Calculated properties

| crystal | case | theory | remark | result |
|---|---|---|---|---|
| amorphous In-Zn-O with In:Zn = 1:2 | Zn atom (bonded to 4 O at 1.91 to 2.14 Å), pristine structure from quench run 2 | LAK on r²SCAN geometries | such values missed their lab check; a learned potential made the glass | ⁶⁷Zn NQCC (C_Q) 27.1 MHz |
| amorphous In-Ga-Zn oxide (In:Ga:Zn = 1:3:2) | Zn atom (bonded to 5 O; to 4 O without the defect; 3.62 Å from the defect) at an O vacancy holding one H (charge -1; as H on metal; the missing O was bonded to 3 Ga and 1 Zn; nearest metals Ga at 2.0 Å, Ga at 2.2 Å, Ga at 2.4 Å, Zn at 2.4 Å and Ga at 3.0 Å) | HSE06 on r²SCAN geometries | such values missed their lab check; a learned potential made the glass; it may ionize in a larger cell; metals trap two of the electrons, and in HSE06 such forms are almost never as stable as charge +1; includes a lasting rearrangement of the glass | ⁶⁷Zn NQCC (C_Q) -23.1 MHz |
| amorphous In-Zn-O with In:Zn = 1:3 | Zn atom (with a share of the trapped electrons; neighbours O at 2.01, 2.01 and 2.12 Å; nearest metal Zn at 2.44 Å; 4.29 Å from the defect) at interstitial H (charge -1; as a hydroxyl; nearest metals Zn at 2.2 Å, Zn at 2.4 Å, Zn at 2.4 Å, In at 2.6 Å and Zn at 2.7 Å) | HSE06 on r²SCAN geometries | such values missed their lab check; a learned potential made the glass; it may ionize in a larger cell; metals trap two of the electrons, and in HSE06 such forms are almost never as stable as charge +1; includes a lasting rearrangement of the glass | ⁶⁷Zn NQCC (C_Q) -20.0 MHz; ηQ 0.19 |
| InGaZnO₄ (amorphous) | Zn atom (neighbours O at 2.09, 2.11, 2.11 and 2.28 Å; H at 1.61 Å; nearest metal Zn at 2.75 Å; 1.61 Å from the defect) at interstitial H (charge -1; as H on metal; nearest metals Zn at 1.6 Å, Zn at 1.8 Å, In at 2.7 Å, In at 2.7 Å and Zn at 3.2 Å) | r²SCAN | such values missed their lab check; a learned potential made the glass; usually not the lowest form at this charge; includes a lasting rearrangement of the glass | ⁶⁷Zn NQCC (C_Q) -12.3 MHz; ηQ 0.60 |
| a-InGaZnO (In:Ga:Zn = 1:1:4) | Zn atom (bonded to 4 O; to 5 O without the defect; 2.42 Å from the defect) at an O vacancy (charge 0; the missing O was bonded to 2 In and 2 Zn; nearest metals In at 1.8 Å, In at 2.2 Å, Zn at 2.4 Å, Zn at 3.0 Å and Zn at 3.4 Å) | HSE06 on r²SCAN geometries | such values missed their lab check; a learned potential made the glass; it may ionize in a larger cell; the sign means little, as η is near 1 | ⁶⁷Zn NQCC (C_Q) -14.3 MHz |
| a-InGaZnO (In:Ga:Zn = 2:1:2) | Zn atom (bonded to 4 O; to 5 O without the defect; 2.46 Å from the defect) at interstitial H (charge -1; as a hydroxyl; nearest metals Zn at 2.5 Å, In at 2.6 Å, Ga at 2.6 Å, Zn at 2.6 Å and Zn at 2.7 Å) | r²SCAN | such values missed their lab check; a learned potential made the glass; it may ionize in a larger cell; metals trap two of the electrons, and in HSE06 such forms are almost never as stable as charge +1; the sign means little, as η is near 1 | ⁶⁷Zn NQCC (C_Q) 21.8 MHz; ηQ 0.91 |
| a-InGaZnO (In:Ga:Zn = 1:1:2) | Zn atom (bonded to 4 O; to 5 O without the defect; 2.41 Å from the defect) at an O vacancy holding two H (charge +2; as one H on metal and a hydroxyl; the missing O was bonded to 1 In and 3 Zn; nearest metals Zn at 2.0 Å, Zn at 2.0 Å, In at 2.1 Å, Zn at 2.4 Å and Zn at 3.6 Å) | LAK on r²SCAN geometries | such values missed their lab check; a learned potential made the glass | ⁶⁷Zn NQCC (C_Q) 28.1 MHz |
| a-InGaZnO (In:Ga:Zn = 2:1:3) | Zn atom (bonded to 5 O; 2.91 Å from the defect) at an O vacancy (charge 0; the missing O was bonded to 2 In, 1 Ga and 1 Zn; nearest metals Ga at 1.7 Å, In at 2.1 Å, In at 2.4 Å, Zn at 2.7 Å and Zn at 2.9 Å) | HSE06 on r²SCAN geometries | such values missed their lab check; a learned potential made the glass; it may ionize in a larger cell | ⁶⁷Zn NQCC (C_Q) 20.2 MHz |
| amorphous Ga-Zn-O with Ga:Zn = 1:2 | Zn atom (bonded to 4 O at 1.92 to 2.00 Å), pristine structure from quench run 2 | r²SCAN with semicore states | such values missed their lab check; a learned potential made the glass | ⁶⁷Zn NQCC (C_Q) 16.9 MHz |
| amorphous In-Ga-Zn oxide (In:Ga:Zn = 1:3:6) | Zn atom (bonded to 4 O at 1.93 to 2.24 Å), defect-free, quenched sample 1 | LAK on r²SCAN geometries | such values missed their lab check; a learned potential made the glass | ⁶⁷Zn NQCC (C_Q) 36.9 MHz |
| amorphous In-Ga-Zn oxide (In:Ga:Zn = 2:1:1) | Zn atom (bonded to 4 O; 3.86 Å from the defect) at interstitial H (charge -1; as H on metal; nearest metals Zn at 1.7 Å, Zn at 1.8 Å, In at 2.1 Å, In at 3.1 Å and In at 3.3 Å) | HSE06 on r²SCAN geometries | such values missed their lab check; a learned potential made the glass; usually not the lowest form at this charge | ⁶⁷Zn NQCC (C_Q) 31.0 MHz |
| amorphous In-Zn oxide (In:Zn = 1:1) | Zn atom (neighbours O at 1.96, 1.98 and 2.15 Å; H at 1.61 Å; nearest metal Zn at 2.89 Å; 1.61 Å from the defect) at an O vacancy holding two H (charge 0; as two H on metals; the missing O was bonded to 2 In and 1 Zn; nearest metals Zn at 1.9 Å, In at 2.0 Å, In at 2.1 Å, In at 3.1 Å and In at 3.4 Å) | HSE06 on r²SCAN geometries | such values missed their lab check; a learned potential made the glass; includes a lasting rearrangement of the glass | ⁶⁷Zn NQCC (C_Q) 33.6 MHz; ηQ 0.23 |
| a-InGaZnO (In:Ga:Zn = 5:1:3) | Zn atom (bonded to 4 O; 3.10 Å from the defect) at interstitial H (charge -1; as a hydroxyl; nearest metals Zn at 2.4 Å, In at 2.5 Å, In at 2.6 Å, In at 2.9 Å and In at 3.1 Å) | LAK on r²SCAN geometries | such values missed their lab check; a learned potential made the glass; it may ionize in a larger cell; metals trap two of the electrons, and in HSE06 such forms are almost never as stable as charge +1; includes a lasting rearrangement of the glass | ⁶⁷Zn NQCC (C_Q) -21.5 MHz |